Simulation summary

Hf3OS5 in P21/m
functional: r²SCAN+rVV10
modulus of rigidity: 29 GPa
elastic modulus (E): 73 GPa

LiSc₄B₄O₂N in P3̄m1, No. 164
functional: DFT-PBEsol
crystal density: 3.77 g/cm^3
decomposition energy (negative if stable): 29 meV atom⁻¹
DOS at E_F: 0.18 per eV per atom

TlBi in P63/mmc
functional: r²SCAN+rVV10
volume: 31.1 Å^3/atom

CrP in P-6m2
functional: G₀W₀@r²SCAN
G0W0 electron lifetime at 2 eV: 4.1 fs
inelastic mean free path (IMFP) of 2 eV electrons from G₀W₀: 1.7 nm
inelastic mean free path (IMFP) of 5 eV electrons from G₀W₀: 0.9 nm
G0W0 hole lifetime at 2 eV: 4.9 fs
G0W0 hole inelastic mean free path at 2 eV: 1.2 nm

Nb₂Be₃Si in R3̄m, No. 166
functional: DFT-r2SCAN
bulk modulus B: 183 GPa

ordered W₀.₂₅Mo₀.₇₅S₂ in R3m, No. 160
functional: HSE06+D3
calculated direct band gap: 2.18 eV
crystal density: 6.06 g/cm^3
decomposition energy (negative if stable): 0 meV atom⁻¹

Mg₆Ti₂TaO₅N₄ in P3̄m1, No. 164
functional: DFT-r2SCAN
555 nm reflectivity contrast between light polarizations: 64 points

YSb₂O₄Cl in P42₁2, No. 90
functional: DFT-r2SCAN
net magnetic moment μ: 0.00 μB per atom